Calculated properties

ordered NbGa1.5Al1.5 (P-4m2) was studied in r2SCAN, where its lattice constant a equals 3.804 Å and its lattice constant c equals 8.589 Å.

Within r2SCAN, TmHg (Pm-3m) is found to have a density of states within about 0.2 eV of the Fermi level of 3.941 states/eV per atom, a mean Fermi velocity of 1.054 10⁵ m/s, a spin polarisation near the Fermi level of -87.90 % and a largest spin moment on one atom of 1.469 μB.

Within LDA, ordered Cd0.5Hg0.5O (Pmmn) is found to have a density of states within about 0.4 eV of the Fermi level of 0.309 states/eV per atom.

ordered AlP0.8Sb0.2 (Cm) was studied in r²SCAN+SOC (remark: doubtful: it includes the strain energy of another functional's geometry), where its formation energy equals -0.61 eV/atom.

Within r2SCAN, germanium at the oxygen position in Ca4IrO6 (R-3c) (site fraction 1/24) is found to have a net spin moment of the cell of 2 μB and a largest spin moment on one atom of 0.447 μB.

Lutetium at the molybdenum position in β-MoGe2 (site fraction 1/9) was studied in r2SCAN, where its substitution energy equals 0.22 eV.

Within r2SCAN, CdAlBiTe (R3m) is found to have a lattice constant a of 4.548 Å and a lattice constant c of 22.49 Å.

A neutral vacancy on the tin sublattice (site 3 of 4) in CdSn7O8 (Pmm2) (32 atoms per supercell, pure elements as reference) was studied in rVV10, where its formation energy equals 2.62 eV.

Within PBEsol, the (100) surface of Rh3Cu (I4/mmm) (5.6 Å film) (remark: doubtful) is found to have a density of states within about 0.2 eV of the Fermi level of 1.756 states/eV per atom.

As measured, CaNb2O6 (Pbcn) has a formation enthalpy of -2675.2 kJ/mol (298 K). CaNb2O6 (C2/m) was studied in MACE-MPA-0 (machine-learned potential), where its formation energy equals -2.95 eV/atom.

Within r2SCAN, the (001) facet of Ti2Cr2C3 (C2/m) (9.6 Å thick layer) (remark: doubtful: it includes the strain energy of another functional's geometry) is found to have a surface energy of 1.99 J/m2.

Within optB88-vdW, Co4Pd (R-3m) is found to have a density of states within about 0.2 eV of the Fermi level of 0.967 states/eV per atom, a spin polarisation near the Fermi level of -66.15 % and a largest spin moment on one atom of 1.693 μB.